Task: estimate the PET-MAD-S 1.6 (machine-learned potential) result for a lithium atom occupying a silver lattice site (LiAg) (site 1 of 7) in trigonal Au3Ag7In2 [P3m1, no. 156] (1-in-28 replacement).
Answer: substitution energy -0.78 eV

Q: What does vdW-DF give for a platinum atom occupying a nickel lattice site (PtNi) in tetragonal NiCo2O4 [I41/amd, no. 141] (1-in-4 replacement) (remark: doubtful: it includes the strain energy of another functional's geometry)?
A: The substitution energy is 2.90 eV.

Q: What does mBEEF give for an arsenic atom occupying a sulfur lattice site (AsS) (site 3 of 3) in monoclinic TiSnS2Se2 [Cm, no. 8] (1-in-12 replacement) (remark: doubtful: it includes the strain energy of another functional's geometry)?
A: The substitution energy is 1.06 eV.

Q: What does r²SCAN give for a selenium atom occupying a tellurium lattice site (SeTe) in cubic BeZn3Te4 [P-43m, no. 215] (1-in-16 replacement)?
A: The substitution energy is -0.50 eV.

Task: estimate the HSE result for an iron atom occupying an iridium lattice site (FeIr) in cubic Ca4Ir [Pm-3m, no. 221] (1-in-8 replacement) (remark: doubtful).
Answer: substitution energy 2.06 eV

Q: What does HSE give for a tellurium atom occupying a sulfur lattice site (TeS) (site 7 of 7) in monoclinic Mg3Pb5S7Se [Cm, no. 8] (1-in-21 replacement) (remark: doubtful: it includes the strain energy of another functional's geometry)?
A: The substitution energy is 0.82 eV.

Task: estimate the rVV10 result for a mercury atom occupying an antimony lattice site (HgSb) in rhombohedral SnSb2Te4 [R-3m, no. 166] (1-in-8 replacement).
Answer: substitution energy 0.41 eV

Task: estimate the rVV10 result for a scandium atom occupying a hafnium lattice site (ScHf) in hexagonal HfTe2 [P63mc, no. 186] (1-in-8 replacement).
Answer: substitution energy -0.75 eV

Task: estimate the MS0 result for a ruthenium atom occupying an arsenic lattice site (RuAs) in tetragonal InAsS4 [I-4, no. 82] (1-in-5 replacement) (remark: doubtful: it includes the strain energy of another functional's geometry).
Answer: substitution energy 0.98 eV

Task: estimate the r²SCAN result for substitutional palladium (PdTi) in alpha-Ti [P63/mmc, no. 194] (1-in-36 replacement).
Answer: substitution energy -0.76 eV

Q: What does r2SCAN+D3(BJ)-ATM give for Si substituting for Al (site 2 of 4) in InAl4PAs4 [Imm2] (1 in 20) (remark: doubtful)?
A: The substitution energy is 2.04 eV.

Task: estimate the GGA-PBEsol result for a gallium atom occupying a niobium lattice site (GaNb) in double perovskite Sr2AlNbO6 (1-in-4 replacement) (remark: doubtful).
Answer: substitution energy 7.26 eV

Task: estimate the DFT-LDA result for Mg substituting for Ti in TiSi2 [P3212] (1 in 9) (remark: doubtful: it includes the strain energy of another functional's geometry).
Answer: substitution energy 2.95 eV

Q: What does AM05 give for a platinum atom occupying a palladium lattice site (PtPd) in orthorhombic HfPd [Cmcm, no. 63] (1-in-12 replacement) (remark: doubtful: it includes the strain energy of another functional's geometry)?
A: The substitution energy is -0.94 eV.

Task: estimate the MS-PBEl result for a zirconium atom occupying a titanium lattice site (ZrTi) (site 2 of 2) in monoclinic Bi2Ti4O11 [C2/m, no. 12] (1-in-8 replacement) (remark: doubtful: it includes the strain energy of another functional's geometry).
Answer: substitution energy -0.74 eV

Task: estimate the BEEF-vdW result for Zn substituting for Fe (next to 8 Fe) in Fe3Al [Fm-3m] (1 in 24) (remark: doubtful: it includes the strain energy of another functional's geometry).
Answer: substitution energy 0.55 eV

Task: estimate the r2SCAN+SOC result for a niobium atom occupying a hafnium lattice site (NbHf) in tetragonal Mg2HfIn [P4/mmm, no. 123] (1-in-8 replacement) (remark: doubtful: it includes the strain energy of another functional's geometry).
Answer: substitution energy 0.45 eV

Q: What does optB88-vdW give for Cd substituting for Cu in CuInTe2 [I-42d] (1 in 8) (remark: doubtful: it includes the strain energy of another functional's geometry)?
A: The substitution energy is -0.11 eV.

Task: estimate the GGA-PBEsol result for Au substituting for Ag in Ba3MgAg2 [P4/mmm] (1 in 8).
Answer: substitution energy -0.92 eV

Q: What does PET-OMat-S (machine-learned potential) give for a sodium atom occupying a germanium lattice site (NaGe) in monoclinic Ge2N2O [Cm, no. 8] (1-in-12 replacement)?
A: The substitution energy is 6.09 eV.

Q: What does r²SCAN give for Pd substituting for Pt in Sc3Pt2Au [P4/mmm] (1 in 8)?
A: The substitution energy is 0.70 eV.

Q: What does HSE06+D3(BJ) give for a chlorine atom occupying a tellurium lattice site (ClTe) in trigonal Hf3S3Se2Te [P3m1, no. 156] (1-in-4 replacement)?
A: The substitution energy is -1.05 eV.

Q: What does rMS-RPBEl give for Zr substituting for Sc (site 2 of 2) in MgSc4In3 [Pmma] (1 in 16) (remark: doubtful: it includes the strain energy of another functional's geometry)?
A: The substitution energy is 0.33 eV.

Task: estimate the optB88-vdW result for a tin atom occupying a germanium lattice site (SnGe) (site 2 of 3) in orthorhombic La2Pd3ZnGe4 [C222, no. 21] (1-in-12 replacement) (remark: doubtful: it includes the strain energy of another functional's geometry).
Answer: substitution energy 0.42 eV

Q: What does r2SCAN+D3(BJ) give for a carbon atom occupying a selenium lattice site (CSe) (site 1 of 4) in 4Hc-TaSe2 (1-in-24 replacement)?
A: The substitution energy is 2.73 eV.

Q: What does HSE give for Re substituting for W in WCrMn4 [F-43m] (1 in 4)?
A: The substitution energy is -0.43 eV.

Q: What does vdW-DF3-opt1 give for a gallium atom occupying an indium lattice site (GaIn) in triclinic CuInBrI3 [P1, no. 1] (1-in-5 replacement) (remark: doubtful: it includes the strain energy of another functional's geometry)?
A: The substitution energy is -0.01 eV.

Q: What does r²SCAN give for an arsenic atom occupying a germanium lattice site (AsGe) in tetragonal BaPdSiGe2 [I4mm, no. 107] (1-in-10 replacement) (remark: doubtful)?
A: The substitution energy is -0.31 eV.

Task: estimate the optPBE-vdW result for an aluminum atom occupying a cobalt lattice site (AlCo) in orthorhombic Mn2CoB2 [Cmmm, no. 65] (1-in-6 replacement) (remark: doubtful: it includes the strain energy of another functional's geometry).
Answer: substitution energy -0.16 eV

Q: What does GGA-PBEsol give for a phosphorus atom occupying a nitrogen lattice site (PN) (site 5 of 8) in triclinic ZnN6 [P1, no. 1] (1-in-24 replacement) (remark: doubtful: the cell isn't fully relaxed)?
A: The substitution energy is 0.80 eV.

Task: estimate the vdW-DF2 result for a zinc atom occupying a lithium lattice site (ZnLi) in monoclinic LiInW2O8 [C2/c, no. 15] (1-in-4 replacement) (remark: doubtful: it includes the strain energy of another functional's geometry).
Answer: substitution energy 2.81 eV

Task: estimate the TM result for Te substituting for Se (site 1 of 2) in Cu3PSSe3 [Cm] (1 in 12) (remark: doubtful: it includes the strain energy of another functional's geometry).
Answer: substitution energy 0.42 eV